Calculated properties

r2SCAN+rVV10 predicts that a Pt atom (in C9H15Pt; bonded to 8 C) of the adsorbed product of the step Pt(MeCp)Me3 → C9H15Pt* + H* (Pt(MeCp)Me3 dissociates at a C-H bond of the ring's methyl) on adsorbate-free Ir (111) facet (coverage 0.98 per nm²) (remark: the product may have lower forms) has a min. Pt-C bond distance of 2.04 Å, a d_max(Pt–C) of 2.50 Å and a Δz above the uppermost heavy atom of the adsorbate-free surface of 4.5 Å.
r2SCAN+rVV10 predicts that a Pt atom (in C8H13Pt; bonded to 3 C, and to 3 Mo of the surface) of the adsorbed product of the step Pt(MeCp)Me3 → Pt(MeCp)Me2* + Me* on adsorbate-free Mo (110) facet (coverage 0.89 per nm²) (remark: the product may have lower forms) has a min. Pt-C bond distance of 2.10 Å, a d_max(Pt–C) of 2.14 Å, a length of the shortest bond from platinum to surface molybdenum of 2.64 Å, a Pt-Mo bond length to surface (max) of 2.74 Å and a Δz above the uppermost heavy atom of the adsorbate-free surface of 2.2 Å.
r2SCAN+rVV10 predicts that a Pt atom (in C7H10Pt; bonded to 3 C, and to 3 Co of the surface) of reacted Pt(MeCp)Me3 (split into C7H10Pt (on Co) and 2 × CH3 (on Co)) on bare Co(0001) (coverage 1.19 per nm²) (remark: other products may be lower) has a min. Pt-C bond distance of 2.08 Å, a d_max(Pt–C) of 2.27 Å, a length of the shortest bond from platinum to surface cobalt of 2.36 Å, a Pt-Co bond length to surface (max) of 2.67 Å and a Δz above the uppermost heavy atom of the adsorbate-free surface of 2.1 Å.